Computed values

With r2SCAN+rVV10 on rev-vdW-DF2 geometries, we obtain for an ordered monolayer of the alkyne C8H6 (R-C≡CH → RCC* + ½ H2, R = phenyl) on bare Co(0001) (3.81 molecules per nm², 2 per cell) (remark: not checked against measurements) a monolayer formation energy per molecule from the uncoated substrate and the vapor (negative values favorable) of -2.38 eV and a substrate work function before coating of 5.11 eV.
Calculations on an ordered monolayer of the phosphonic acid C11H26NO3P (R-PO(OH)2 → RPO3H* + ½ H2, R = 11-aminoundecyl) on bare Ag(111) surface (3.97 molecules per nm², 2 per cell) with rev-vdW-DF2 (remark: not checked against measurements) yield a monolayer formation energy per molecule from the uncoated substrate and the vapor (negative values favorable) of -2.05 eV, a SAM formation energy per area vs the unfunctionalized surface and gas-phase precursor (favorable when negative) of -8.1 eV/nm² and a substrate work function before coating of 4.80 eV.
Calculations on an ordered monolayer of the carboxylic acid C3H6O2 (R-COOH → RCOO* + H*, R = ethyl, H* on a surface anion) on bare rutile TiO2(110) (3.49 molecules per nm², 2 per cell) with r2SCAN+rVV10 on rev-vdW-DF2 geometries (remark: not checked against measurements; sensitive to the slab's thickness; protons moved, so the layer isn't quite the equation's product) yield a monolayer formation energy per molecule from the uncoated substrate and the vapor (negative values favorable) of -1.93 eV.
Calculations on an ordered monolayer of the sulfonic acid C4H10O3S (R-SO3H → RSO3* + ½ H2, R = butyl) on bare Cu(100) surface (5.26 molecules per nm², 2 per cell) with r2SCAN+rVV10 on rev-vdW-DF2 geometries (remark: not checked against measurements) yield a monolayer formation energy per molecule from the uncoated substrate and the vapor (negative values favorable) of -1.85 eV and a substrate work function before coating of 4.66 eV.
Calculations on an ordered monolayer of the phosphonic acid C11H26NO3P (R-PO(OH)2 → RPO3H* + H*, R = 11-aminoundecyl, H* on a surface anion) on adsorbate-free rutile-type SnO2(110) (2.33 molecules per nm², 1 per cell) with rev-vdW-DF2 (remark: not checked against measurements; sensitive to the slab's thickness; protons moved, so the layer isn't quite the equation's product) yield a monolayer formation energy per molecule from the uncoated substrate and the vapor (negative values favorable) of -4.53 eV and a SAM formation energy per area vs the unfunctionalized surface and gas-phase precursor (favorable when negative) of -10.6 eV/nm².
Calculations on an ordered monolayer of the thiol C18H38S (R-SH → RS* + ½ H2, R = octadecyl) on bare (100) surface of TiC (4.29 molecules per nm², 2 per cell) with optB88-vdW on rev-vdW-DF2 geometries (remark: not checked against measurements) yield a monolayer formation energy per molecule from the uncoated substrate and the vapor (negative values favorable) of -2.75 eV.
Calculations on an ordered monolayer of the alcohol C10H5F17O (R-OH → RO* + H*, R = 1H,1H,2H,2H-perfluorodecyl, H* on a surface anion) on bare m-HfO2(001) surface (3.79 molecules per nm², 1 per cell) with rev-vdW-DF2 (remark: not checked against measurements; the surface may rebuild to a lower form) yield a monolayer formation energy per molecule from the uncoated substrate and the vapor (negative values favorable) of -2.70 eV and a SAM formation energy per area vs the unfunctionalized surface and gas-phase precursor (favorable when negative) of -10.2 eV/nm².
With rev-vdW-DF2, we obtain for an ordered monolayer of the thiol C6H6S (R-SH → RS* + H*, R = phenyl, H* on a surface anion) on bare RuO2(110) (3.4 molecules per nm², 2 per cell) (remark: not checked against measurements; r2SCAN+rVV10's magnetism here may be an artefact; without spin, though the layer may be magnetic) a monolayer formation energy per molecule from the uncoated substrate and the vapor (negative values favorable) of -2.25 eV and a SAM formation energy per area vs the unfunctionalized surface and gas-phase precursor (favorable when negative) of -7.6 eV/nm².
With r2SCAN+rVV10 on rev-vdW-DF2 geometries, we obtain for an ordered monolayer of the carboxylic acid C12H25NO2 (R-COOH → RCOO* + H*, R = 11-aminoundecyl, H* on a surface anion) on bare wurtzite ZnO(10-10) (3.98 molecules per nm², 2 per cell) (remark: not checked against measurements) a monolayer formation energy per molecule from the uncoated substrate and the vapor (negative values favorable) of -3.21 eV.
Calculations on an ordered monolayer of the carboxylic acid C3H6O2 (R-COOH → RCOO* + ½ H2, R = ethyl) on bare Pt(111) (3.75 molecules per nm², 1 per cell) with optB88-vdW on rev-vdW-DF2 geometries (remark: not checked against measurements) yield a monolayer formation energy per molecule from the uncoated substrate and the vapor (negative values favorable) of -0.52 eV.
Calculations on an ordered monolayer of the alkyne C20H38 (Si-H* + R-C≡CH → Si-CH=CHR*, R = octadecyl) on H-terminated Si(110) (one H per surface Si atom) (3.19 molecules per nm², 2 per cell) with optB88-vdW on rev-vdW-DF2 geometries (remark: not checked against measurements) yield a monolayer formation energy per molecule from the uncoated substrate and the vapor (negative values favorable) of -4.11 eV.
Calculations on an ordered monolayer of the carboxylic acid C12H25NO2 (R-COOH → RCOO* + H*, R = 11-aminoundecyl, H* on a surface anion) on bare m-WO3(001) surface (3.69 molecules per nm², 2 per cell) with rev-vdW-DF2 (remark: not checked against measurements; protons moved, so the layer isn't quite the equation's product) yield a monolayer formation energy per molecule from the uncoated substrate and the vapor (negative values favorable) of -2.22 eV and a SAM formation energy per area vs the unfunctionalized surface and gas-phase precursor (favorable when negative) of -8.2 eV/nm².